We ran r2SCAN shifted to the HSE06 gap on Gd3Si2O8Br (space group Ima2) and found that its refractive index at long wavelengths is 1.82, its electronic permittivity is 3.32, its refractive index at 589 nm is 1.84, its birefringence at long wavelengths is 0.008, its birefringence at 589 nm is 0.008 and its Abbe number is 59.